Simulation summary

1. amorphous In-Ga oxide (In:Ga = 1:5), O atom (bonded to 1 In and 2 Ga; 2.33 Å from the defect) at interstitial H (charge +1; as a hydroxyl; nearest metals Ga at 2.3 Å, In at 2.4 Å, Ga at 2.5 Å, In at 2.7 Å and Ga at 2.8 Å): LAK on r2SCAN geometries (remark: such values missed their lab check; a learned potential made the glass) ¹⁷O NMR quadrupolar coupling parameter C_Q 5.38 MHz
2. amorphous In-Ga-O with In:Ga = 2:1, O atom (bonded to 1 In and 2 Ga; 2.86 Å from the defect) at an O vacancy holding one H (charge +1; as H on metal; the missing O was bonded to 2 In and 1 Ga; nearest metals Ga at 1.9 Å, In at 2.1 Å, In at 2.7 Å, In at 3.3 Å and In at 3.5 Å): HSE06 on r2SCAN geometries (remark: such values missed their lab check; a learned potential made the glass) ¹⁷O NMR quadrupolar coupling parameter C_Q 5.28 MHz